First-principles data

## 2H-SiC (space group P63mc), -0.75% biaxial strain in the (10-10) plane
PET-OMat-S+D3(BJ) (machine-learned potential) results
lowest zone-center optical phonon frequency (negative if imaginary): 255.6 cm^-1
isotropic average of the lattice thermal conductivity tensor at room temperature: 569.7 W m-1 K-1
κ_L (⊥ c, 300 K): 600.3 W m-1 K-1
lattice thermal conductivity parallel to c (300 K): 508.4 W m-1 K-1
direction-averaged lattice contribution to the thermal conductivity at room temperature with every element isotopically pure: 647.9 W m-1 K-1
measured: unstrained SiC (4H, P63mc): thermal conductivity = 4.9 W/(cm K) (300 K); unstrained SiC (6H, P63mc): thermal conductivity = 4.9 W/(cm K) (in the basal plane, 298 K), thermal conductivity = 273 W/(m K) (single crystal, along c, 300 K, semi-insulating)